PrP3O9·3H2O (P-6): theory against experiment

### Density
| source | value | notes |
|---|---|---|
| DFT (r2SCAN) | 3.03 g/cm³ | calculated |
| measured | 2.988 g/cm³ | calculated from measured unit cell, X-ray |